Simulation summary

| crystal | theory | remark | electron barrier [eV] | hole barrier [eV] |
|---|---|---|---|---|
| monolayer GeSe on TiTe2 | r²SCAN+rVV10 with HSE06 band edges | this method failed a lab check: a barrier's change between two contacts, against spectra | 1.60 | 0.268 |
| bcc tantalum (110) contact to hexagonal boron nitride (0001) | r²SCAN+rVV10 with HSE06 band edges | this method failed a lab check: a barrier's change between two metals on one substrate | 2.37 | 3.14 |
| cubic hafnium nitride (100) contact to rhombohedral copper indium oxide (01-12) | r²SCAN+rVV10 with HSE06 band edges | this method failed a lab check: a barrier's change between two metals on one substrate | -0.225 | 1.91 |
| fcc silver (111) contact to orthorhombic BaSiN2 (010) | r²SCAN+rVV10 with HSE06 band edges | this method failed a lab check: a barrier's change between two metals on one substrate | 3.69 | 0.452 |
| pyrite-type palladium diarsenide (110) contact to indium monoselenide (0001) [P6_3/mmc] | r²SCAN+rVV10 with HSE06 band edges | this method failed a lab check: a barrier's change between two metals on one substrate | 0.0511 | 1.07 |
| monolayer antimony telluride supported on tantalum (110) | r²SCAN+rVV10 with HSE06 band edges | the sheet didn't stay whole; this method failed a lab check: a barrier's change between two contacts, against spectra | -0.151 | 0.885 |
| cubic SrPd2 (110) contact to cubic gallium phosphide (110) | r²SCAN+rVV10 with HSE06 band edges | this method failed a lab check: a barrier's change between two metals on one substrate | 1.36 | 0.856 |
| CsCl-type YbIn (100) contact to zinc-blende beryllium telluride (100) | r²SCAN+rVV10 with HSE06 band edges | this method failed a lab check: a barrier's change between two metals on one substrate | 0.755 | 1.63 |
| Fm-3m Au(111) on Cm ScAl3N4(010) [wurtzite (11-20)] | r²SCAN+rVV10 with HSE06 band edges | this method failed a lab check: a barrier's change between two metals on one substrate | 2.81 | 2.23 |
| monolayer MoSi2N4 supported on tungsten disilicide (110) | r²SCAN+rVV10 with HSE06 band edges | this method failed a lab check: a barrier's change between two contacts, against spectra | 0.402 | 1.98 |
| fcc cobalt (111) contact to orthorhombic InGaN2 (010) [wurtzite (10-10)] | r²SCAN+rVV10 with HSE06 band edges | this method failed a lab check: a barrier's change between two metals on one substrate | -0.00163 | 1.60 |
| lead on top of SiGe (001) | r²SCAN with HSE06 band edges | - | 0.867 | 0.168 |